Computed values

With WC, we obtain for Y2LuScS6 (C2/m, no. 12) (remark: doubtful: it includes the strain energy of another functional's geometry) an energy of mixing from YLuS3 and YScS3 in the Cmcm structure of 0.872 meV/atom.